amorphous Al2O3 film with Mo(110) top and bottom electrodes and 6.2 × 10¹⁴ cm⁻² of extra oxygen, O atom (bonded to 2 Al at 1.73 to 1.84 Å and 1 Mg at 1.93 Å; bonded to the added Mg; 3.8 Å into the amorphous Al2O3 from the electrode's outer plane) at Mg on Al's site (2.5 Å into the amorphous Al2O3 from the electrode's outer plane) in a stack; PBEsol ΔSCF on r2SCAN geometries (remark: atoms' shifts narrowly missed their lab check; one small model of the interface; the stack has a lower, rebuilt form; the shift's zero is unsure by a few tenths of an eV); shift in the oxygen 1s core-electron binding energy from its mean between 3 and 5.5 Å from the metal in defect-free amorphous Al2O3: -0.98 eV; initial-state binding-energy shift ΔE_init of O 1s w.r.t. the site average in pristine a-Al2O3 at a distance of 3 to 5.5 Å from the metal: -1.11 eV; final-state relaxation contribution to the O 1s BE shift relative to the average for atoms 3 to 5.5 Å from the metal in pristine amorphous Al2O3: 0.13 eV
transfer of 2 InBr3 units from the solid to the gas phase as In2Br6, layer structure, SG C2/m, 2 f.u./primitive cell; rev-vdW-DF2 (remark: this method missed its lab check on differences between like compounds; the volume may be wrong, to judge by measurements; this functional's sublimation energies depend on the pseudopotentials); vibrationless sublimation energy Δ_subE at 0 K: 174.1 kJ/mol; molar sublimation enthalpy Δ_subH_m(298 K): 169.3 kJ/mol